Relaxed structures from a DFT study of the reaction CH3OH* → CH3O* + H* on Ir(111) precovered with 9.7 O per nm²

They can include metastable forms and reference structures, such as a clean host or a free molecule. Learned potentials proposed many of the starting structures, and made any amorphous part.

A slab (Ir96O10), relaxed in rev-vdW-DF2 with the first 64 atoms held:
106
Lattice="10.9144 0 0 -5.4572 9.4522 0 0 0 27.5" pbc="T T F"
Ir 1.364 0.788 6
Ir 4.093 0.788 6
Ir 6.822 0.788 6
Ir 9.55 0.788 6
Ir 0 3.151 6
Ir 2.729 3.151 6
Ir 5.457 3.151 6
Ir 8.186 3.151 6
Ir -1.364 5.514 6
Ir 1.364 5.514 6
Ir 4.093 5.514 6
Ir 6.822 5.514 6
Ir -2.729 7.877 6
Ir 0 7.877 6
Ir 2.729 7.877 6
Ir 5.457 7.877 6
Ir 0 0 8.228
Ir 2.729 0 8.228
Ir 5.457 0 8.228
Ir 8.186 0 8.228
Ir -1.364 2.363 8.228
Ir 1.364 2.363 8.228
Ir 4.093 2.363 8.228
Ir 6.822 2.363 8.228
Ir -2.729 4.726 8.228
Ir 0 4.726 8.228
Ir 2.729 4.726 8.228
Ir 5.457 4.726 8.228
Ir -4.093 7.089 8.228
Ir -1.364 7.089 8.228
Ir 1.364 7.089 8.228
Ir 4.093 7.089 8.228
Ir 0 1.575 10.456
Ir 2.729 1.575 10.456
Ir 5.457 1.575 10.456
Ir 8.186 1.575 10.456
Ir -1.364 3.938 10.456
Ir 1.364 3.938 10.456
Ir 4.093 3.938 10.456
Ir 6.822 3.938 10.456
Ir -2.729 6.301 10.456
Ir 0 6.301 10.456
Ir 2.729 6.301 10.456
Ir 5.457 6.301 10.456
Ir -4.093 8.665 10.456
Ir -1.364 8.665 10.456
Ir 1.364 8.665 10.456
Ir 4.093 8.665 10.456
Ir 1.364 0.788 12.684
Ir 4.093 0.788 12.684
Ir 6.822 0.788 12.684
Ir 9.55 0.788 12.684
Ir 0 3.151 12.684
Ir 2.729 3.151 12.684
Ir 5.457 3.151 12.684
Ir 8.186 3.151 12.684
Ir -1.364 5.514 12.684
Ir 1.364 5.514 12.684
Ir 4.093 5.514 12.684
Ir 6.822 5.514 12.684
Ir -2.729 7.877 12.684
Ir 0 7.877 12.684
Ir 2.729 7.877 12.684
Ir 5.457 7.877 12.684
Ir 8.17 0.009 14.927
Ir -1.352 2.352 14.883
Ir 1.357 2.37 14.91
Ir 4.08 2.37 14.896
Ir 6.843 2.371 14.908
Ir -2.713 4.737 14.911
Ir -0.016 4.735 14.919
Ir 2.719 4.729 14.91
Ir 5.476 4.711 14.886
Ir -1.366 7.07 14.911
Ir 1.38 7.084 14.882
Ir 4.101 7.082 14.927
Ir 6.801 7.101 14.909
Ir -5.448 9.448 14.926
Ir -2.706 9.443 14.886
Ir 0.004 9.429 14.908
Ir 2.817 1.611 17.121
Ir 5.422 1.596 17.059
Ir 4.104 3.842 17.122
Ir 4.154 8.628 17.149
Ir 0.017 1.601 17.202
Ir 8.112 1.57 17.178
Ir 1.406 3.915 17.16
Ir 6.784 3.882 17.158
Ir -1.391 3.993 17.182
Ir -2.683 6.274 17.156
Ir -0.062 6.296 17.182
Ir 2.713 6.275 17.202
Ir 5.468 6.315 17.155
Ir -4.1 8.652 17.155
Ir -1.332 8.724 17.158
Ir 1.332 8.731 17.178
O 1.504 0.821 18.424
O 9.522 0.752 18.41
O 0.012 3.188 18.44
O 4.134 5.374 18.421
O 1.338 5.485 18.441
O 6.815 5.494 18.422
O -2.716 7.892 18.419
O 2.745 7.919 18.413
O 8.136 3.14 18.474
O -0.015 7.924 18.475
